Q: What does PBE0-D3(BJ)/SMD//B3LYP-D4 give for the rupture of the Si–O bond of SiF3-OB(OH)2 (a molecular model of borosilicate glass) by the HF2⁻ anion in water (3 further explicit waters, etchant at 1 mol/L, associative path) (remark: this method missed its lab check)?
A: The Gibbs energy of the fourth transition state relative to the separated reactants (Si-O breaks and H transfer, 25 °C) is -7.4 kJ/mol and the Gibbs energy of the product complex relative to the separated reactants (25 °C) is -52.6 kJ/mol.

Q: What does ωB97M-V//r2SCAN+rVV10 give for B2H6 adsorbed on a free monolayer of MoS2, with one top S in 16 missing (coverage 0.72 per nm², intact) (remark: not checked against measurements)?
A: The adsorption energy (negative if bound) is -0.34 eV.

Q: What does HSE06 give for an O atom (bonded to 1 Ga at 1.89 Å, 1 Zn at 2.19 Å and 2 In at 2.22 to 2.25 Å; 6.9 Å into the amorphous InGaZnO4 from the interface) in a stack of a-SiO2/a-InGaZnO4 stack (model 2) (remark: one small model of the interface)?
A: The intrinsic-atomic-orbital (IAO) charge of O (ground state) is -0.90 e.

Task: estimate the HSE06-D3//r2SCAN+rVV10 result for GaEt3 adsorbed on bare α-Al2O3(0001) (coverage 0.73 per nm², reacted: split into GaC4H10 (on Al and O) and C2H5 (on Al), 1 Ga-C bond opened) (remark: not checked against measurements; other products may be lower).
Answer: reactive adsorption energy from the gas (negative if exothermic) -2.98 eV